Simulation summary

Formula  Symmetry  Case  Theory  Result
HfTiNbSn  -  thin film exposing the (110) face, ~12 Å thick, outermost Sn replaced by In  DFT-PBEsol  electronic density of states near the Fermi level (within about 0.2 eV) 1.068 states/eV per atom
Y2CuAl3(10-10) surface  P63/mmc, no. 194  thickness t = 14.3 Å  DFT-PBEsol  WF 3.25 eV